[rev-vdW-DF2] reaction Ir(EtCp)(cod)* → Ir(EtCp)* + cod* on Ir(111) precovered with 5.6 CO per nm², 1.61 nm² cell, cod: 1,5-cyclooctadiene (remark: this method missed its lab check on clean surfaces' barriers; the barrier may be too high, as the path starts above the reactants' lowest state; DFT didn't follow the whole path): transition-state energy relative to the adsorbed reactant = 2.24 eV, apparent activation energy relative to the gas-phase reactant = 0.82 eV
[optB88-vdW//rev-vdW-DF2] reaction Rh(Me-amd)(CO)2* → Rh(Me-amd)(CO)* + CO* on Rh(111) precovered with 5.1 C2H5 per nm², 1.57 nm² cell, Me-amd: N,N'-dimethylacetamidinate (remark: the same calculation in rev-vdW-DF2 missed its lab check on clean surfaces' barriers; a ligand is bound by another atom than usual): transition-state energy relative to the adsorbed reactant = 0.10 eV
[rev-vdW-DF2] HCOOH* → HCOO* + H* step on the (0001) facet of Ru precovered with 1.3 DMPD per nm², 1.59 nm² cell, dmpd: 2,4-dimethylpentadienyl (remark: this method missed its lab check on clean surfaces' barriers): transition-state energy relative to the adsorbed reactant = 0.15 eV, reverse activation barrier from the separately adsorbed products = 1.31 eV
[r2SCAN+rVV10//rev-vdW-DF2] the reaction Al(C2H5)* → Al* + C2H5* on Al-terminated NiAl(100) (remark: the same calculation in rev-vdW-DF2 missed its lab check; the barrier may be too low, as DFT didn't follow the whole path): transition-state energy relative to the adsorbed reactant = 0.71 eV
[optB88-vdW//rev-vdW-DF2] the reaction Mo((CH3)3CN)2(N(CH3)2)2* → Mo((CH3)3CN)2(N(CH3)2)* + N(CH3)2* on Mo(321) precovered with 1.8 (CH3)3CN per nm², 1.67 nm² cell (remark: the same calculation in rev-vdW-DF2 missed its lab check on clean surfaces' barriers; it may split as it lands): transition-state energy relative to the adsorbed reactant = 0.54 eV